Simulation summary

## Ge4SSe2Te in Pm, monoclinic
LDA results
hole mass (harmonic mean over directions): 1.783 m_e

## Ca2HgBr6 in C2/m, monoclinic, nanosheet, number of layers: 4
r2SCAN+D3(BJ) results
ionization energy: 7.44 eV

## HfVO4 in Pmmm, orthorhombic
GGA-PBEsol results
formation energy: -2.85 eV/atom

## SrCuNiP2 in I-4m2, tetragonal, silver incorporated on the nickel sublattice, 1 out of 5
GGA-PBEsol results
substitution energy: 1.07 eV

## Zr2MoSi6 in C222, orthorhombic
GGA-PBEsol results
formation energy: -0.61 eV/atom

## LaIrAl3 in I4mm, tetragonal
GGA-PBEsol results
density of states within about 0.2 eV of the Fermi level: 0.612 states/eV per atom

## WAl12 in Im-3, cubic, antimony incorporated on the tungsten sublattice, 1 out of 4
r2SCAN+SOC results
remark: doubtful: it includes the strain energy of another functional's geometry
substitution energy: 3.58 eV

## tetragonal LaVO4 in I41/amd, H substituting for O, 3.12% H
vdW-DF-C09 results
net spin moment of the cell: 1 μB
largest spin moment on one atom: 0.811 μB

## Pb3SeTe2 in C2/c, monoclinic, (010)-oriented surface, film thickness 20.2 Å
LDA results
ionization energy: 4.89 eV

## Ta2NbW4 in Cm, Zr substituting for Ta (8-fold site), 1 in 8
r²SCAN results
lattice constant a: 4.591 Å
lattice constant b: 3.207 Å
lattice constant c: 16.13 Å
mean distance from the doped site to its 8 nearest neighbours: 2.816 Å
change in volume per atom: 0.648 %

## TiCo2Al3 in P4/mmm, tetragonal, neutral titanium antisite on the aluminum site (8-fold site), 24-site supercell
r²SCAN results
mean outward shift of the defect site's first shell of neighbours: 0.011 Å
largest shift of a host atom: 0.027 Å

## Cd3Ga2HfO8 in Cm, monoclinic
GGA-PBEsol results
calculated widest gap near the Fermi level: 1.053 eV
calculated gap between filled and empty levels: 1.053 eV

## ordered Al0.5Ga0.5N in P3m1, trigonal, (11-20)-oriented surface, film thickness 7.9 Å
r²SCAN results
mean distance to the nearest neighbour: 1.860 Å
distance between the film's outermost nuclei: 6.437 Å
shortest distance between two atoms: 1.771 Å

## Pb2SSe in I41/amd, (110) surface, 10.6 Å film
LAK results
remark: doubtful: it includes the strain energy of another functional's geometry
surface energy: 0.46 J/m2

## BaAu2AlSn in P4/nmm, tetragonal
SOGGA11 results
volume: 24.8 Å³/atom

## Ta2PtPd4 in C2/m, monoclinic
TM results
density of states within about 0.2 eV of the Fermi level: 0.510 states/eV per atom

## In3Ga2AsNSb3 in P1, triclinic
N12 results
formation energy: -0.01 eV/atom

## Ta4WC5 in C2/m, monoclinic, (100)-oriented surface, film thickness 9.0 Å
vdW-DF-cx results
remark: doubtful: it includes the strain energy of another functional's geometry
surface energy: 3.70 J/m2

## Fr2CrSe2 in Ibam
r²SCAN results
density of states within about 0.4 eV of the Fermi level: 0.395 states/eV per atom
spin polarisation near the Fermi level: 100 %
largest spin moment on one atom: 3.744 μB

## ordered GaP0.25Sb0.75 in R3m, rhombohedral, tin incorporated on the gallium sublattice (site 1 of 4), 1 out of 16
GGA-PBEsol results
density of states within about 0.4 eV of the Fermi level: 0.147 states/eV per atom

## Cs4TeSeO8 in Cmmm
r²SCAN results
mean electron effective mass: 0.70 m_e

## Li2ScMnS4 in P2/m, monoclinic, neutral lithium antisite on the manganese site, 32-site supercell
HSE results
density of states within about 0.4 eV of the Fermi level: 0.022 states/eV per atom
spin polarisation near the Fermi level: 78.82 %
net spin moment of the cell: 10 μB
largest spin moment on one atom: 3.998 μB

## Ge3SiC in Cm, monoclinic, aluminum incorporated on the silicon sublattice (next to 1 C), 7.14% Al-doped
optB88-vdW results
density of states within about 0.4 eV of the Fermi level: 0.065 states/eV per atom

## Fe3ZnC in Pm-3m, cubic, neutral vacant zinc site, 35-atom supercell, elemental reference states
GGA-PBEsol results
formation energy: 2.62 eV